CaF (calcium monofluoride) (space group P4/nmm, tetragonal)
functional: r2SCAN+rVV10
calculated band gap Eg of an isolated single layer: 0.00 eV

YAlC (space group Cmcm)
functional: r2SCAN, harmonic
r2SCAN-calculated lowest optical vibrational frequency at Γ (minus sign for imaginary modes): 100 cm^-1
max. phonon frequency at q = 0 (r2SCAN, without NAC): 779 cm^-1
softest cell-doubling zone-boundary phonon in r2SCAN (imaginary frequencies given as negative): -65 cm^-1
wavenumber of the largest imaginary mode at the r²SCAN level (written as negative, 0 if absent): -65 cm^-1
maximum phonon energy ħω_max (r²SCAN): 779 cm^-1

K2CuVSe4 (space group Fddd)
functional: r2SCAN meta-GGA
net magnetic moment μ: 0.00 μB/atom

(010) BiIn₃Te₃ surface (space group Cm, monoclinic)
functional: r2SCAN+rVV10
surface energy γ: 0.39 J m-2

AgNO3 (space group R3m)
functional: HSE06 hybrid DFT
min[E_CB2(k) − E_CB1(k)] for k near the CBM (HSE06, up to 5 eV): 2.85 eV

Ni2TaAl (space group Fm-3m), (331) surface, no spin
functional: r2SCAN meta-GGA
surface energy γ: 2.34 J m-2

La2Mo2O9 (space group P1), (010) surface
functional: r2SCAN+rVV10
surface energy γ: 0.65 J m-2

CeOsPN (space group P4/nmm, tetragonal)
functional: r2SCAN meta-GGA
crystal elongation from the Wulff construction: 1
flatness of the Wulff polyhedron: 1.61
area fraction of the dominant facet family in the Wulff shape: 24 %
weighted surface energy of the Wulff shape: 1.46 J m-2
formation energy at a particle size of 5 nm: -0.973 eV per atom
sphericity of the Wulff shape: 0.93

InCrO₃ (space group R3c, rhombohedral)
functional: r2SCAN meta-GGA
density: 6.50 g/cm³
E_compound − E_competing phases: 50 meV atom⁻¹
atomization energy per atom: 4.97 eV per atom

(10-13) Zr₂TaB₆ surface (space group P6/mmm, hexagonal)
functional: r2SCAN meta-GGA
surface energy γ: 2.50 J m-2

Fe₆CoSi (space group R3m, rhombohedral)
functional: r2SCAN meta-GGA
weighted surface energy of the Wulff shape: 2.49 J m-2
flatness of the Wulff polyhedron: 1
crystal elongation from the Wulff construction: 1.006
sphericity of the Wulff shape: 0.97
formation energy at a particle size of 5 nm: 0.053 eV per atom

Ag₂HgGeTeSe₃ (space group P1, triclinic), neutral vacant silver site, silver-rich environment
functional: r2SCAN+rVV10
defect formation enthalpy ΔHf: 0.49 eV

(100) LiAg₃Cu₄Al₈Te₁₆ surface (space group I-4, tetragonal)
functional: r2SCAN meta-GGA
surface energy γ: 0.36 J m-2

La₂₃AgAl₇₂ (space group P-6m2, hexagonal)
functional: r2SCAN meta-GGA
density: 4.07 g/cm³
E_compound − E_competing phases: 31 meV atom⁻¹
atomization energy per atom: 4.10 eV per atom
total DOS at the Fermi energy: 0.32 per eV per atom

(321) LiCa₄B₃N₆ surface (space group Im-3m, cubic)
functional: r2SCAN meta-GGA
remark: may be polar
surface energy γ: 1.36 J m-2

6H-Ba₃CaRu₂O₉
functional: r2SCAN meta-GGA
net magnetic moment μ: 0.00 μB/atom